Ge-substituted perovskite BaTiO3 (1 Ge on Ti sites per 8 formula units), space group R3m, zero stress, pseudocubic axes with a ≤ b ≤ c by LDA (remark: the same calculation in r2SCAN+rVV10 missed its lab check; the cell is polar, so this may be a frozen ferroelectric's response) -> frequency of the soft mode polarized along a 134 cm^-1, polar soft-mode frequency ω_SM along b 134 cm^-1, soft-mode frequency ω_s in the c direction 134 cm^-1, relative weight of the soft mode in the phonon part of the permittivity (E ∥ a) 0.44, fraction of the b-axis ionic permittivity due to the soft mode 0.44, fractional soft-mode contribution to ε_ion along c 0.44
LaAlO3 in its perovskite form, (111) film at 0% biaxial strain, space group Imma, pseudocubic axes a ≤ b ≤ c by LDA (remark: the same calculation in r2SCAN+rVV10 missed its lab check; r2SCAN+rVV10 missed a lab check of how strain shifts anatase's soft mode) -> frequency of the soft mode polarized along a 181 cm^-1, polar soft-mode frequency ω_SM along b 175 cm^-1, soft-mode frequency ω_s in the c direction 175 cm^-1, relative weight of the soft mode in the phonon part of the permittivity (E ∥ a) 0.77, fraction of the b-axis ionic permittivity due to the soft mode 0.44, fractional soft-mode contribution to ε_ion along c 0.42
Sc-substituted SrHfO3 perovskite (2 Sc replacing Hf, 1 O vacancy, 8-f.u. cell), lowest-energy configuration found, zero stress, space group Pm, pseudocubic axes with a ≤ b ≤ c by PBEsol (remark: the same calculation in r2SCAN+rVV10 missed its lab check) -> frequency of the soft mode polarized along a 121 cm^-1, polar soft-mode frequency ω_SM along b 131 cm^-1, soft-mode frequency ω_s in the c direction 210 cm^-1, relative weight of the soft mode in the phonon part of the permittivity (E ∥ a) 0.11, fraction of the b-axis ionic permittivity due to the soft mode 0.12, fractional soft-mode contribution to ε_ion along c 0.14
rutile-type TiO2 with 2 Al on the Ti sublattice and 2 F on the O sublattice per 8-formula-unit cell, lowest-energy arrangement identified, zero stress, space group Cm (No. 8), axes of the ideal rutile cell with a ≤ b by r2SCAN+rVV10 (remark: this method missed its lab check; undoped rutile TiO2 comes out much too soft) -> frequency of the soft mode polarized along a 100 cm^-1, polar soft-mode frequency ω_SM along b 100 cm^-1, soft-mode frequency ω_s in the c direction 152 cm^-1, relative weight of the soft mode in the phonon part of the permittivity (E ∥ a) 0.23, fraction of the b-axis ionic permittivity due to the soft mode 0.23, fractional soft-mode contribution to ε_ion along c 0.49
Sc/Nb-substituted CaTiO3 in the perovskite structure (1 Ti-site Sc and 1 Ti-site Nb per 8 f.u.), zero-stress geometry in P1, lowest-energy atomic arrangement found, axes chosen so that a_pc ≤ b_pc ≤ c_pc by PBEsol (remark: the same calculation in r2SCAN+rVV10 missed its lab check; the cell is polar, so this may be a frozen ferroelectric's response) -> frequency of the soft mode polarized along a 56 cm^-1, polar soft-mode frequency ω_SM along b 56 cm^-1, soft-mode frequency ω_s in the c direction 70 cm^-1, relative weight of the soft mode in the phonon part of the permittivity (E ∥ a) 0.51, fraction of the b-axis ionic permittivity due to the soft mode 0.15, fractional soft-mode contribution to ε_ion along c 0.25
rutile-type TiO2–HfO2 superlattice with (110) interfaces, alternating 2 and 1 cation layers, zero stress, space group P-1, ideal rutile axes with a ≤ b by LDA (remark: the same calculation in r2SCAN+rVV10 missed its lab check; the rutile cell can't hold a distortion that may lower it; undoped rutile TiO2 comes out much too soft) -> frequency of the soft mode polarized along a 154 cm^-1, polar soft-mode frequency ω_SM along b 154 cm^-1, soft-mode frequency ω_s in the c direction 58 cm^-1, relative weight of the soft mode in the phonon part of the permittivity (E ∥ a) 0.47, fraction of the b-axis ionic permittivity due to the soft mode 0.52, fractional soft-mode contribution to ε_ion along c 0.25
anatase TiO2 with 2 Ti replaced by Zr in a supercell of 8 formula units, one SQS realization, zero-stress geometry, s.g. P-1, axes in the parent anatase setting with a ≤ b by LDA (remark: the same calculation in r2SCAN+rVV10 missed its lab check) -> frequency of the soft mode polarized along a 117 cm^-1, polar soft-mode frequency ω_SM along b 235 cm^-1, soft-mode frequency ω_s in the c direction 311 cm^-1, relative weight of the soft mode in the phonon part of the permittivity (E ∥ a) 0.62, fraction of the b-axis ionic permittivity due to the soft mode 0.60, fractional soft-mode contribution to ε_ion along c 0.44
Ruddlesden-Popper Sr3Sn2O7, stress-free, space group Cmc21, the ideal Ruddlesden-Popper cell's axes a ≤ b by PBEsol (remark: the same calculation in r2SCAN+rVV10 missed its lab check) -> frequency of the soft mode polarized along a 137 cm^-1, polar soft-mode frequency ω_SM along b 137 cm^-1, soft-mode frequency ω_s in the c direction 153 cm^-1, relative weight of the soft mode in the phonon part of the permittivity (E ∥ a) 0.19, fraction of the b-axis ionic permittivity due to the soft mode 0.19, fractional soft-mode contribution to ε_ion along c 0.17
rutile-type TiO2–ZrO2 superlattice with (100) interfaces, 2 cation layers alternating with 2, unstressed Pc phase, parent rutile axes by LDA (remark: the same calculation in r2SCAN+rVV10 missed its lab check; the cell is polar, so this may be a frozen ferroelectric's response; undoped rutile TiO2 comes out much too soft) -> frequency of the soft mode polarized along a 176 cm^-1, polar soft-mode frequency ω_SM along b 160 cm^-1, soft-mode frequency ω_s in the c direction 243 cm^-1, relative weight of the soft mode in the phonon part of the permittivity (E ∥ a) 0.18, fraction of the b-axis ionic permittivity due to the soft mode 0.17, fractional soft-mode contribution to ε_ion along c 0.24
Ruddlesden-Popper-type Sr3Ti2O7, (001) film clamped to the lattice of SrVO3, space group Ccce, the ideal Ruddlesden-Popper cell's axes a ≤ b by PBEsol (remark: the same calculation in r2SCAN+rVV10 missed its lab check; r2SCAN+rVV10 missed a lab check of how strain shifts anatase's soft mode) -> frequency of the soft mode polarized along a 120 cm^-1, polar soft-mode frequency ω_SM along b 120 cm^-1, soft-mode frequency ω_s in the c direction 199 cm^-1, relative weight of the soft mode in the phonon part of the permittivity (E ∥ a) 0.11, fraction of the b-axis ionic permittivity due to the soft mode 0.11, fractional soft-mode contribution to ε_ion along c 0.39
rutile TiO2 with 1 V for Ti and 1 N for O in 8 formula units, lowest arrangement found, stress-free, space group Cm, the ideal rutile cell's axes a ≤ b by PBEsol (remark: the same calculation in r2SCAN+rVV10 missed its lab check; the cell is polar, so this may be a frozen ferroelectric's response; undoped rutile TiO2 comes out much too soft) -> frequency of the soft mode polarized along a 67 cm^-1, polar soft-mode frequency ω_SM along b 67 cm^-1, soft-mode frequency ω_s in the c direction 80 cm^-1, relative weight of the soft mode in the phonon part of the permittivity (E ∥ a) 0.17, fraction of the b-axis ionic permittivity due to the soft mode 0.17, fractional soft-mode contribution to ε_ion along c 0.30
anatase cell of 8 TiO2 units with 1 Ca and 2 Ta occupying Ti positions, lowest-energy configuration found, zero stress, space group P1, axes of the ideal anatase cell with a ≤ b by r2SCAN+rVV10 (remark: this method missed its lab check; the cell is polar, so this may be a frozen ferroelectric's response) -> frequency of the soft mode polarized along a 247 cm^-1, polar soft-mode frequency ω_SM along b 161 cm^-1, soft-mode frequency ω_s in the c direction 274 cm^-1, relative weight of the soft mode in the phonon part of the permittivity (E ∥ a) 0.30, fraction of the b-axis ionic permittivity due to the soft mode 0.11, fractional soft-mode contribution to ε_ion along c 0.13
Al/Cl co-substituted anatase TiO2 with 2 Al on the Ti sublattice and 2 Cl on the O sublattice per 8 f.u., lowest-energy configuration in the search, zero-stress geometry, symmetry P-1, a ≤ b along the parent anatase axes by r2SCAN+rVV10 (remark: this method missed its lab check) -> frequency of the soft mode polarized along a 288 cm^-1, polar soft-mode frequency ω_SM along b 190 cm^-1, soft-mode frequency ω_s in the c direction 175 cm^-1, relative weight of the soft mode in the phonon part of the permittivity (E ∥ a) 0.40, fraction of the b-axis ionic permittivity due to the soft mode 0.12, fractional soft-mode contribution to ε_ion along c 0.21
TiO2:Sn (rutile, 1 Sn_Ti in 8 f.u.), (001) epilayer, in-plane strain ε_∥ = +2%, space group P1, rutile prototype axes a ≤ b by PBEsol (remark: the same calculation in r2SCAN+rVV10 missed its lab check; functionals disagree on whether it's polar; the cell is polar, so this may be a frozen ferroelectric's response; r2SCAN+rVV10 missed a lab check of how strain shifts anatase's soft mode; undoped rutile TiO2 comes out much too soft) -> frequency of the soft mode polarized along a 54 cm^-1, polar soft-mode frequency ω_SM along b 54 cm^-1, soft-mode frequency ω_s in the c direction 88 cm^-1, relative weight of the soft mode in the phonon part of the permittivity (E ∥ a) 0.33, fraction of the b-axis ionic permittivity due to the soft mode 0.30, fractional soft-mode contribution to ε_ion along c 0.41
rutile cell of 8 TiO2 formula units with 1 Ti replaced with La and 1 Li inserted interstitially, lowest-energy arrangement identified, zero stress, space group P1, ideal rutile cell setting with a ≤ b by PBEsol (remark: the same calculation in r2SCAN+rVV10 missed its lab check; the rutile cell is partly reconstructed; the cell is polar, so this may be a frozen ferroelectric's response; undoped rutile TiO2 comes out much too soft) -> frequency of the soft mode polarized along a 218 cm^-1, polar soft-mode frequency ω_SM along b 241 cm^-1, soft-mode frequency ω_s in the c direction 115 cm^-1, relative weight of the soft mode in the phonon part of the permittivity (E ∥ a) 0.14, fraction of the b-axis ionic permittivity due to the soft mode 0.12, fractional soft-mode contribution to ε_ion along c 0.20
B1 MgO with 1 substitutional Be on the Mg sublattice per 16-formula-unit supercell, (111) film at -2% biaxial strain, space group Cm, pseudocubic axes a ≤ b ≤ c by r2SCAN+rVV10 (remark: this method missed its lab check; r2SCAN+rVV10 missed a lab check of how strain shifts anatase's soft mode) -> frequency of the soft mode polarized along a 428 cm^-1, polar soft-mode frequency ω_SM along b 428 cm^-1, soft-mode frequency ω_s in the c direction 389 cm^-1, relative weight of the soft mode in the phonon part of the permittivity (E ∥ a) 0.18, fraction of the b-axis ionic permittivity due to the soft mode 0.18, fractional soft-mode contribution to ε_ion along c 0.14
rutile-phase TiO2, 0% biaxially strained (001) layer, P42/mnm symmetry, axes in the ideal rutile setting, a ≤ b by r2SCAN+rVV10 (remark: this method missed its lab check; r2SCAN+rVV10 missed a lab check of how strain shifts anatase's soft mode; undoped rutile TiO2 comes out much too soft) -> frequency of the soft mode polarized along a 111 cm^-1, polar soft-mode frequency ω_SM along b 111 cm^-1, soft-mode frequency ω_s in the c direction 106 cm^-1, relative weight of the soft mode in the phonon part of the permittivity (E ∥ a) 0.99, fraction of the b-axis ionic permittivity due to the soft mode 0.99, fractional soft-mode contribution to ε_ion along c 1
CaHfO3 in its perovskite form, P21/m film in (001) orientation, strained -3% along both in-plane directions, a ≤ b in the pseudocubic basis by r2SCAN+rVV10 (remark: this method missed its lab check; r2SCAN+rVV10 missed a lab check of how strain shifts anatase's soft mode) -> frequency of the soft mode polarized along a 216 cm^-1, polar soft-mode frequency ω_SM along b 81 cm^-1, soft-mode frequency ω_s in the c direction 112 cm^-1, relative weight of the soft mode in the phonon part of the permittivity (E ∥ a) 0.11, fraction of the b-axis ionic permittivity due to the soft mode 0.16, fractional soft-mode contribution to ε_ion along c 0.21
TiO2:Al (rutile, 2 Al_Ti + 1 V_O in 8 f.u.), lowest-energy configuration found, (001) film under +2% biaxial strain, space group Cm, ideal rutile axes with a ≤ b by r2SCAN+rVV10 (remark: this method missed its lab check; r2SCAN+rVV10 missed a lab check of how strain shifts anatase's soft mode; undoped rutile TiO2 comes out much too soft) -> frequency of the soft mode polarized along a 268 cm^-1, polar soft-mode frequency ω_SM along b 268 cm^-1, soft-mode frequency ω_s in the c direction 134 cm^-1, relative weight of the soft mode in the phonon part of the permittivity (E ∥ a) 0.16, fraction of the b-axis ionic permittivity due to the soft mode 0.16, fractional soft-mode contribution to ε_ion along c 0.48
TiO2:Al (rutile, 2 Al_Ti + 1 V_O in 16 f.u.), lowest-energy configuration found, (110) film under +2% biaxial strain, space group Cm, ideal rutile axes with a ≤ b by r2SCAN+rVV10 (remark: this method missed its lab check; the rutile cell can't hold a distortion that may lower it; for one orientation of the dopants; the cell is polar, so this may be a frozen ferroelectric's response; r2SCAN+rVV10 missed a lab check of how strain shifts anatase's soft mode; undoped rutile TiO2 comes out much too soft) -> frequency of the soft mode polarized along a 48 cm^-1, polar soft-mode frequency ω_SM along b 48 cm^-1, soft-mode frequency ω_s in the c direction 66 cm^-1, relative weight of the soft mode in the phonon part of the permittivity (E ∥ a) 0.67, fraction of the b-axis ionic permittivity due to the soft mode 0.67, fractional soft-mode contribution to ε_ion along c 0.56
Ca-doped rutile TiO2 with 2 Ca replacing Ti and 2 O vacancies per 8 formula units, lowest arrangement found, stress-free, space group Amm2, the ideal rutile cell's axes a ≤ b by PBEsol (remark: the same calculation in r2SCAN+rVV10 missed its lab check; the rutile cell is probably only metastable; the rutile cell is partly reconstructed; its symmetry isn't settled; undoped rutile TiO2 comes out much too soft) -> frequency of the soft mode polarized along a 254 cm^-1, polar soft-mode frequency ω_SM along b 254 cm^-1, soft-mode frequency ω_s in the c direction 133 cm^-1, relative weight of the soft mode in the phonon part of the permittivity (E ∥ a) 0.24, fraction of the b-axis ionic permittivity due to the soft mode 0.24, fractional soft-mode contribution to ε_ion along c 0.40
rutile TiO2 with 2 Al for Ti and 1 O vacancy in 8 formula units, lowest arrangement found, (101) film strained 50% of the way to the lattice of SnO2, space group P1, the ideal rutile cell's axes by PBEsol (remark: the same calculation in r2SCAN+rVV10 missed its lab check; the cell is polar, so this may be a frozen ferroelectric's response; r2SCAN+rVV10 missed a lab check of how strain shifts anatase's soft mode; undoped rutile TiO2 comes out much too soft) -> frequency of the soft mode polarized along a 230 cm^-1, polar soft-mode frequency ω_SM along b 252 cm^-1, soft-mode frequency ω_s in the c direction 117 cm^-1, relative weight of the soft mode in the phonon part of the permittivity (E ∥ a) 0.12, fraction of the b-axis ionic permittivity due to the soft mode 0.16, fractional soft-mode contribution to ε_ion along c 0.70
Al-doped anatase TiO2 with 2 Al on the Ti sublattice and 2 H at interstitial sites per 8 f.u., lowest-energy configuration found, zero stress, space group P21, axes of the ideal anatase cell with a ≤ b by LDA (remark: the same calculation in r2SCAN+rVV10 missed its lab check) -> frequency of the soft mode polarized along a 264 cm^-1, polar soft-mode frequency ω_SM along b 264 cm^-1, soft-mode frequency ω_s in the c direction 324 cm^-1, relative weight of the soft mode in the phonon part of the permittivity (E ∥ a) 0.20, fraction of the b-axis ionic permittivity due to the soft mode 0.20, fractional soft-mode contribution to ε_ion along c 0.21
perovskite SrTiO3, (110) film at +3% biaxial strain, space group Cc, pseudocubic axes a ≤ b by LDA (remark: the same calculation in r2SCAN+rVV10 missed its lab check; the cell is polar, so this may be a frozen ferroelectric's response; r2SCAN+rVV10 missed a lab check of how strain shifts anatase's soft mode; omits the quantum motion that keeps real SrTiO3 non-polar) -> frequency of the soft mode polarized along a 95 cm^-1, polar soft-mode frequency ω_SM along b 95 cm^-1, soft-mode frequency ω_s in the c direction 61 cm^-1, relative weight of the soft mode in the phonon part of the permittivity (E ∥ a) 0.36, fraction of the b-axis ionic permittivity due to the soft mode 0.36, fractional soft-mode contribution to ε_ion along c 0.23
rutile TiO2 supercell (8 formula units) with 4 Sc and 4 Sb substituting for Ti atoms, lowest arrangement found, stress-free, space group Cmmm, the ideal rutile cell's axes a ≤ b by LDA (remark: the same calculation in r2SCAN+rVV10 missed its lab check; undoped rutile TiO2 comes out much too soft) -> frequency of the soft mode polarized along a 247 cm^-1, polar soft-mode frequency ω_SM along b 247 cm^-1, soft-mode frequency ω_s in the c direction 393 cm^-1, relative weight of the soft mode in the phonon part of the permittivity (E ∥ a) 0.39, fraction of the b-axis ionic permittivity due to the soft mode 0.39, fractional soft-mode contribution to ε_ion along c 0.94
rutile cell of 8 TiO2 formula units with 1 Ti replaced with Al and 1 H inserted interstitially, lowest-energy configuration found, (001) film under 0% biaxial strain, space group P1, ideal rutile axes with a ≤ b by PBEsol (remark: the same calculation in r2SCAN+rVV10 missed its lab check; r2SCAN+rVV10 missed a lab check of how strain shifts anatase's soft mode; undoped rutile TiO2 comes out much too soft) -> frequency of the soft mode polarized along a 74 cm^-1, polar soft-mode frequency ω_SM along b 98 cm^-1, soft-mode frequency ω_s in the c direction 94 cm^-1, relative weight of the soft mode in the phonon part of the permittivity (E ∥ a) 0.11, fraction of the b-axis ionic permittivity due to the soft mode 0.32, fractional soft-mode contribution to ε_ion along c 0.64
8-formula-unit CaTiO3 perovskite supercell with 1 Ta substituted for Ti and 1 N for O, zero-stress geometry in P1, lowest-energy atomic arrangement found, axes chosen so that a_pc ≤ b_pc ≤ c_pc by r2SCAN+rVV10 (remark: this method missed its lab check; functionals disagree on how polar it is; the cell is polar, so this may be a frozen ferroelectric's response) -> frequency of the soft mode polarized along a 64 cm^-1, polar soft-mode frequency ω_SM along b 64 cm^-1, soft-mode frequency ω_s in the c direction 80 cm^-1, relative weight of the soft mode in the phonon part of the permittivity (E ∥ a) 0.17, fraction of the b-axis ionic permittivity due to the soft mode 0.47, fractional soft-mode contribution to ε_ion along c 0.46
PbZrO3 in its perovskite form, space group R3c, zero stress, pseudocubic axes with a ≤ b ≤ c by PBEsol (remark: the same calculation in r2SCAN+rVV10 missed its lab check; the cell is polar, so this may be a frozen ferroelectric's response) -> frequency of the soft mode polarized along a 57 cm^-1, polar soft-mode frequency ω_SM along b 58 cm^-1, soft-mode frequency ω_s in the c direction 58 cm^-1, relative weight of the soft mode in the phonon part of the permittivity (E ∥ a) 0.15, fraction of the b-axis ionic permittivity due to the soft mode 0.11, fractional soft-mode contribution to ε_ion along c 0.11
TiO2:Zn (rutile, 1 Zn_Ti + 1 V_O in 8 f.u.), lowest-energy arrangement identified, zero stress, space group Cm (No. 8), axes of the ideal rutile cell with a ≤ b by r2SCAN+rVV10 (remark: this method missed its lab check; the cell is polar, so this may be a frozen ferroelectric's response; undoped rutile TiO2 comes out much too soft) -> frequency of the soft mode polarized along a 107 cm^-1, polar soft-mode frequency ω_SM along b 107 cm^-1, soft-mode frequency ω_s in the c direction 122 cm^-1, relative weight of the soft mode in the phonon part of the permittivity (E ∥ a) 0.21, fraction of the b-axis ionic permittivity due to the soft mode 0.21, fractional soft-mode contribution to ε_ion along c 0.40
Hf-substituted perovskite SrTiO3 (1 Hf on Ti sites per 4 formula units), (001)-oriented film under +3% biaxial strain, space group P2, pseudocubic setting with a ≤ b by PBEsol (remark: the same calculation in r2SCAN+rVV10 missed its lab check; for one orientation of the dopants; the cell is polar, so this may be a frozen ferroelectric's response; its symmetry isn't settled; r2SCAN+rVV10 missed a lab check of how strain shifts anatase's soft mode; omits the quantum motion that keeps real SrTiO3 non-polar) -> frequency of the soft mode polarized along a 70 cm^-1, polar soft-mode frequency ω_SM along b 70 cm^-1, soft-mode frequency ω_s in the c direction 14 cm^-1, relative weight of the soft mode in the phonon part of the permittivity (E ∥ a) 0.22, fraction of the b-axis ionic permittivity due to the soft mode 0.22, fractional soft-mode contribution to ε_ion along c 0.78
rutile cell of 8 TiO2 formula units with 2 Ti replaced with Ga and 2 Li inserted interstitially, lowest-energy arrangement identified, zero stress, space group C2, ideal rutile cell setting with a ≤ b by LDA (remark: the same calculation in r2SCAN+rVV10 missed its lab check; functionals give different forms of the rutile cell; undoped rutile TiO2 comes out much too soft) -> frequency of the soft mode polarized along a 200 cm^-1, polar soft-mode frequency ω_SM along b 156 cm^-1, soft-mode frequency ω_s in the c direction 123 cm^-1, relative weight of the soft mode in the phonon part of the permittivity (E ∥ a) 0.41, fraction of the b-axis ionic permittivity due to the soft mode 0.11, fractional soft-mode contribution to ε_ion along c 0.19
TiO2:Zr (rutile, 1 Zr_Ti in 8 f.u.), (001) epilayer, in-plane strain ε_∥ = +2%, space group P1, rutile prototype axes a ≤ b by PBEsol (remark: the same calculation in r2SCAN+rVV10 missed its lab check; functionals disagree on how polar it is; the cell is polar, so this may be a frozen ferroelectric's response; r2SCAN+rVV10 missed a lab check of how strain shifts anatase's soft mode; undoped rutile TiO2 comes out much too soft) -> frequency of the soft mode polarized along a 59 cm^-1, polar soft-mode frequency ω_SM along b 43 cm^-1, soft-mode frequency ω_s in the c direction 88 cm^-1, relative weight of the soft mode in the phonon part of the permittivity (E ∥ a) 0.18, fraction of the b-axis ionic permittivity due to the soft mode 0.46, fractional soft-mode contribution to ε_ion along c 0.46